Within rVV10, HfVTi2S8 [P3m1] (on the lattice of HfZrTi2S8) is found to have a lowest zone-centre optic mode frequency (negative when imaginary) of -171.0 1/cm.

Ni$_{8}$Al$_{3}$B [P422, no. 89] was studied in MACE-MPA-0 (machine-learned potential), where its lowest zone-centre optic mode frequency (negative when imaginary) equals 53.53 1/cm.

BClBrI [P2$_{1}$/m, no. 11] (at 2 GPa) was studied in PET-OMat-S+D3(BJ) (machine-learned potential), where its lowest zone-centre optic mode frequency (negative when imaginary) equals 40.11 1/cm.

Li$_{2}$Be$_{2}$PSb [P4mm, no. 99] was studied in PET-OMat-S (machine-learned potential), where its lowest zone-centre optic mode frequency (negative when imaginary) equals 116.5 1/cm, its isotropic average of the lattice thermal conductivity tensor at 300 K equals 4.065 W m⁻¹ K⁻¹, its lattice contribution to the thermal conductivity normal to the c axis at 300 K equals 4.777 W m⁻¹ K⁻¹, its c-axis κ$_{lat}$ at 300 K equals 2.641 W m⁻¹ K⁻¹ and its average lattice thermal conductivity of the isotopically pure crystal at 300 K equals 4.079 W m⁻¹ K⁻¹.